DFT results

Within HSE06 hybrid DFT, N3≡Si• + SH near the polar-face Si3N4/GaN interface (depth 5.1 Å in a-Si3N4 from interface 2 with the N face (000-1) of GaN) (remark: one site in one model; the site was built around H, so may be tight; a lower structure may be missing; the passivant also bonds to other atoms; its rebonding leaves an atom further out short of a bond; its depth differs with its charge; not checked against measurements) is found to have a SH removal energy to a free SH radical with EF at the GaN valence-band maximum of 4.37 eV and a binding energy (positive if bound) relative to a free SH radical, Fermi level at mid-gap of GaN of 2.75 eV.